According to PBEsol, Na3Cs3P2 (space group R-3m) has a CBM effective mass of 0.15 m0.
According to r2SCAN+D3(BJ), Ga3Hg3TeSe2I3 (space group P31m) has a CBM effective mass of 0.14 m0.
At the r²SCAN level, CrBa2SbO6 (space group Fm-3m) shows a CBM effective mass of 0.52 m0.
According to rev-vdW-DF2, Sn3GeS8 (space group P1) has a CBM effective mass of 0.29 m0.